{"compound": "lanthanum orthotantalate", "space_group": "Cmc2₁", "system": "(010) slab, 7.5 Å slab", "method": "DFT-PBE", "valence band maximum below the vacuum level [eV]": 6.3}